Calculated properties

compound & symmetry & system & theory & result \\
\hline
Na₅AgF₆ & P2/m & neutral fluorine-site vacancy (VF) (site 3 of 4), supercell of 24 atoms & GGA-PBE & average nearest-neighbor outward relaxation at the defect site 0.173 Å; maximum displacement of a host atom from its unrelaxed position 0.229 Å \\
zinc aluminate spinel & - & neutral aluminum-site vacancy (VAl), supercell of 28 atoms & GGA-PBE & average nearest-neighbor outward relaxation at the defect site 0.195 Å; maximum displacement of a host atom from its unrelaxed position 0.214 Å \\
ordered InP₀.₅As₀.₅ & Cm & neutral phosphorus-site vacancy (VP) (site 2 of 3), supercell of 24 atoms & GGA-PBE & average nearest-neighbor outward relaxation at the defect site -0.133 Å; maximum displacement of a host atom from its unrelaxed position 0.556 Å \\
MgTaNbO₆ & P4₂nm & neutral niobium-on-tantalum antisite (NbTa), supercell of 36 atoms & GGA-PBE & average nearest-neighbor outward relaxation at the defect site 0.003 Å \\
RhPtAl₂ & P4/mmm & neutral rhodium-on-platinum antisite (RhPt), -2.25% biaxial strain in the (001) plane, 32-atom supercell & GGA-PBEsol & average nearest-neighbor outward relaxation at the defect site -0.019 Å; maximum displacement of a host atom from its unrelaxed position 0.048 Å \\
AsPS₃ & P2₁/c & neutral phosphorus-site vacancy (VP), supercell of 40 atoms & PBE+D3(BJ) & average nearest-neighbor outward relaxation at the defect site -0.202 Å; maximum displacement of a host atom from its unrelaxed position 0.976 Å \\
Mg₂Sc & P6₃/mmc & neutral magnesium-site vacancy (VMg), supercell of 24 atoms & r²SCAN & average nearest-neighbor outward relaxation at the defect site -0.003 Å; maximum displacement of a host atom from its unrelaxed position 0.040 Å \\
magnesia & Fm3̄m & neutral magnesium-site vacancy (VMg), supercell of 54 atoms & r²SCAN & average nearest-neighbor outward relaxation at the defect site 0.106 Å; maximum displacement of a host atom from its unrelaxed position 0.106 Å \\
WRuN₂ & P3m1 & neutral tungsten-site vacancy (VW) (site 1 of 2), supercell of 32 atoms & GGA-PBE & average nearest-neighbor outward relaxation at the defect site 0.005 Å; maximum displacement of a host atom from its unrelaxed position 0.474 Å \\
ordered In₀.₄Al₀.₆N & R3̄m & neutral nitrogen-site vacancy (VN) (site 1 of 3), supercell of 40 atoms & GGA-PBE & average nearest-neighbor outward relaxation at the defect site 0.025 Å; maximum displacement of a host atom from its unrelaxed position 0.120 Å \\
ordered Ba₀.₅Sr₀.₅Si₂ & P2/m & neutral silicon-site vacancy (VSi) (site 1 of 2), supercell of 24 atoms & GGA-PBEsol & average nearest-neighbor outward relaxation at the defect site -0.241 Å; maximum displacement of a host atom from its unrelaxed position 0.340 Å \\
HfTiNb₂N₄ & Pmm2 & neutral nitrogen-site vacancy (VN) (next to 2 Hf, 2 Nb and 2 Ti), supercell of 32 atoms & GGA-PBEsol & average nearest-neighbor outward relaxation at the defect site 0.028 Å; maximum displacement of a host atom from its unrelaxed position 0.079 Å \\
ScGaN2 & R-3m & neutral Sc vacancy, 28-atom cell & GGA-PBE & average nearest-neighbor outward relaxation at the defect site 0.118 Å; maximum displacement of a host atom from its unrelaxed position 0.119 Å \\
TaNb₂WC₂ & P3m1 & neutral carbon-site vacancy (VC) (next to 3 Nb and 3 Ta), supercell of 24 atoms & GGA-PBE & average nearest-neighbor outward relaxation at the defect site 0.029 Å; maximum displacement of a host atom from its unrelaxed position 0.036 Å \\
Ga2SeS & P-6m2 & neutral S-on-Se antisite, 32-atom cell & PBE+D3(BJ) & average nearest-neighbor outward relaxation at the defect site -0.032 Å; maximum displacement of a host atom from its unrelaxed position 0.032 Å \\
TiAl₄ & Immm & neutral aluminum-on-titanium antisite (AlTi), supercell of 35 atoms & GGA-PBE & average nearest-neighbor outward relaxation at the defect site 0.017 Å; maximum displacement of a host atom from its unrelaxed position 0.082 Å \\
GaAlN2 & Cm & neutral Ga vacancy (site 1 of 3), 24-atom cell & GGA-PBEsol & average nearest-neighbor outward relaxation at the defect site 0.172 Å; maximum displacement of a host atom from its unrelaxed position 0.209 Å \\
Mg2ZnO3 & Immm & neutral Zn vacancy, 30-atom cell & GGA-PBE & average nearest-neighbor outward relaxation at the defect site 0.118 Å; maximum displacement of a host atom from its unrelaxed position 0.155 Å \\
alpha-yttrium & - & neutral vacancy (VY), supercell of 36 atoms & r²SCAN & average nearest-neighbor outward relaxation at the defect site 0.018 Å; maximum displacement of a host atom from its unrelaxed position 0.041 Å \\
Zn₆SSe₅ & P3m1 & neutral zinc-site vacancy (VZn) (site 3 of 6), supercell of 48 atoms & GGA-PBEsol & average nearest-neighbor outward relaxation at the defect site -0.101 Å; maximum displacement of a host atom from its unrelaxed position 0.102 Å \\
Cu₂AlGaS₄ & P3̄m1 & neutral aluminum-site vacancy (VAl), supercell of 32 atoms & GGA-PBE & average nearest-neighbor outward relaxation at the defect site 0.083 Å; maximum displacement of a host atom from its unrelaxed position 0.409 Å \\
WMoSe₂Te₂ & P6̄m2 & neutral selenium-on-tungsten antisite (SeW), supercell of 24 atoms & rev-vdW-DF2 & average nearest-neighbor outward relaxation at the defect site 0.217 Å; maximum displacement of a host atom from its unrelaxed position 0.594 Å \\
ordered MoS₀.₅Se₁.₅ & P3m1 & neutral molybdenum-site vacancy (VMo) (next to 3 S and 3 Se), supercell of 24 atoms & PBE+D3(BJ) & average nearest-neighbor outward relaxation at the defect site -0.031 Å; maximum displacement of a host atom from its unrelaxed position 0.112 Å \\
Cu₂FeSSe₂ & P3m1 & neutral selenium-site vacancy (VSe) (site 2 of 4), supercell of 36 atoms & GGA-PBEsol & average nearest-neighbor outward relaxation at the defect site -0.671 Å; maximum displacement of a host atom from its unrelaxed position 1.044 Å \\
Sr₄Pt₃AuAs₄ & Pmm2 & neutral arsenic-site vacancy (VAs) (site 3 of 4), supercell of 24 atoms & GGA-PBE & average nearest-neighbor outward relaxation at the defect site 0.060 Å; maximum displacement of a host atom from its unrelaxed position 0.179 Å \\
Nb₃CN₂ & Amm2 & neutral carbon-site vacancy (VC), supercell of 30 atoms & r²SCAN & average nearest-neighbor outward relaxation at the defect site 0.037 Å; maximum displacement of a host atom from its unrelaxed position 0.040 Å \\
LiH₂N & C2 & neutral lithium-site vacancy (VLi) (14-fold site), supercell of 32 atoms & GGA-PBE & average nearest-neighbor outward relaxation at the defect site -0.108 Å; maximum displacement of a host atom from its unrelaxed position 0.538 Å \\
Bi₆TeSe₅ & P3m1 & neutral selenium-site vacancy (VSe) (site 5 of 5), supercell of 36 atoms & PBE+D3(BJ) & average nearest-neighbor outward relaxation at the defect site -0.133 Å; maximum displacement of a host atom from its unrelaxed position 0.138 Å \\
ordered Hf₀.₅Ti₀.₅B & P2₁/m & neutral titanium-site vacancy (VTi), supercell of 32 atoms & GGA-PBE & average nearest-neighbor outward relaxation at the defect site 0.059 Å; maximum displacement of a host atom from its unrelaxed position 0.102 Å \\
Hf₄CN₃ & R3̄m & neutral nitrogen-site vacancy (VN) (site 1 of 2), supercell of 32 atoms & GGA-PBEsol & average nearest-neighbor outward relaxation at the defect site 0.036 Å; maximum displacement of a host atom from its unrelaxed position 0.041 Å \\
TaMoS₂Te₂ & P6̄m2 & neutral molybdenum-on-tantalum antisite (MoTa), supercell of 24 atoms & PBE+D3(BJ) & average nearest-neighbor outward relaxation at the defect site -0.060 Å; maximum displacement of a host atom from its unrelaxed position 0.064 Å \\
shandite-type Co₃Sn₂S₂ & - & neutral sulfur-site vacancy (VS), supercell of 28 atoms & GGA-PBEsol & average nearest-neighbor outward relaxation at the defect site -0.029 Å; maximum displacement of a host atom from its unrelaxed position 0.135 Å \\